{"compound": "interstitial H near the interface of SiO2 on relaxed Si0.5Ge0.5(001)", "system": "0.3 Å inside the Si0.5Ge0.5 from interface no. 1, bonded to 2 Si for the +1 charge state, to 1 Si for the -1 charge state", "method": "HISS", "remark": "one site in one model; shallow levels aren't counted", "energetically favoured charge state with EF at the top of the Si0.5Ge0.5 valence band [e]": 1, "q(EF = E_CBM), Si0.5Ge0.5 [e]": -1}
{"compound": "Si vacancy (V_Si) near the interface of a coherent Si0.5Ge0.5 film on Si(001)", "system": "Si0.5Ge0.5 side of interface 1, d = 2.1 Å, NN = 1 Ge + 3 Si", "method": "r²SCAN", "remark": "one site in one model; shallow levels aren't counted", "energetically favoured charge state with EF at the top of the Si0.5Ge0.5 valence band [e]": 0.00, "q(EF = E_CBM), Si0.5Ge0.5 [e]": -1}